DFT results

Within r²SCAN, FeRh3Al2 intermetallic (P4/mmm) is found to have a magnetic moment of 0.73 μB per atom.

Within HSEsol, MnCuGa intermetallic (P6_3/mmc) ((11-20) plane strained biaxially by +1.6%) is found to have a magnetic moment of 1.32 μB per atom.

the strontium calcium ruthenium oxide Sr2CaRuO6 (I4/m) was studied in r²SCAN, where its magnetic moment equals 0.20 μB per atom.

Within GGA-PBEsol, RuCo3Ni2 intermetallic (P3m1) is found to have a magnetic moment of 0.94 μB per atom.

Within HISS, cubic SnRuMn2 (F-43m) ((111) plane strained biaxially by -1%) is found to have a magnetic moment of 2.08 μB per atom.

TiFe2Cr (P4/mmm) was studied in rSCAN (remark: doubtful), where its magnetic moment equals 0.65 μB per atom.

the cesium erbium sulfide CsErS2 (R-3m) ((0001) plane strained biaxially by +1.2%) was studied in r²SCAN, where its magnetic moment equals 0.75 μB per atom.

TiTaCoAl5 intermetallic (P4/mmm) was studied in HSE (remark: not the ground state), where its magnetic moment equals 0.43 μB per atom.

Fe4Y2SiGe3 (Amm2) was studied in GGA-PBEsol (remark: doubtful), where its magnetic moment equals 0.17 μB per atom.

Within r2SCAN+SOC, FeIr3 intermetallic (Fmmm) is found to have a magnetic moment of 0.86 μB per atom.

Within PBEsol+SOC, SrCo3AlGa (P63/mmc) is found to have a magnetic moment of 0.35 μB per atom.

the strontium lanthanum ruthenium oxide Sr2LaRuO6 (P-1) was studied in GGA-PBEsol (remark: not the ground state), where its magnetic moment equals 0.30 μB per atom.

Within PBEsol+SOC, CoIn2Cu (P4/mmm) (remark: not the ground state) is found to have a magnetic moment of 0.17 μB per atom.

Within HSE, CrFeCoPb intermetallic (F-43m) (remark: doubtful: the cells may be in different spin or electronic states, so their differences needn't come from the stated change) is found to have a magnetic moment of 0.81 μB per atom.

Within GGA-PBEsol, the copper vanadium oxide CuV2O6 (P-1) (uniaxial strain ∥ [001]: -0.5%) is found to have a magnetic moment of 0.11 μB per atom.

Within GGA-PBEsol, Mg2CoZn2Cd intermetallic (C2/m) is found to have a magnetic moment of 0.06 μB per atom.

CrRh4 intermetallic (I4/m) was studied in AM05, where its magnetic moment equals 0.24 μB per atom.

Ta2CrFe intermetallic (P4/mmm) was studied in BEEF-vdW, where its magnetic moment equals 0.07 μB per atom.

stannite-type CoCu2SiS4 was studied in rMS-RPBEl (remark: not the ground state), where its magnetic moment equals 0.38 μB per atom.

CuBa2TeO6 (I4/mmm) was studied in HSE, where its magnetic moment equals 0.10 μB per atom.

Within TM, the manganese gallium germanide Mn2Ga2Ge (P-3m1) (remark: doubtful: the cell isn't fully relaxed) is found to have a magnetic moment of 0.81 μB per atom.

the manganese selenide MnSe2 (P-3m1) (in the MnS2 lattice) was studied in PBEsol+SOC, where its magnetic moment equals 0.83 μB per atom. In the lab, MnSe2 (P-3m1) shows a saturation moment per atom of 1.3 μB (monolayer, film, approximate, MBE-grown on GaSe-seeded GaAs).

Within GGA-PBEsol, the calcium iron oxide CaFeO4 (I4_1/a) is found to have a magnetic moment of 0.00 μB per atom.

Within r²SCAN, TiAg2 intermetallic (Cmcm) (remark: not the ground state) is found to have a magnetic moment of 0.25 μB per atom.